Computed values

At the rev-vdW-DF2 level, Sb_Pt in the outermost atomic layer of Pt(111) shows a Δz of Sb from the topmost clean-surface atoms (positive outward) of 0.20 angstrom, a shift of Sb from its lattice site of 0.20 angstrom, a minimum Sb–Pt interatomic distance of 2.82 angstrom, a net Bader charge of Sb of 0.82 e and a largest atomic displacement in the host lattice of 0.06 angstrom. At the PBE0-D3(BJ)//ωB97X-D3(BJ) level, the reactant complex of the gas-phase reaction Mo(cyclo[CH2CHCHCHCHCHCH])(CO)2 + Si(NH2)4 → MoH(cyclo[CH2CHCHCHCHCHCH])(NHSi(NH2)3)(CO)2 (singlet; second reactant: a molecular model of an amino group; surface modeled: silicon nitride) (remark: not checked against measurements) shows a ΔH(298 K) relative to separated reactants of -130.8 kJ mol⁻¹.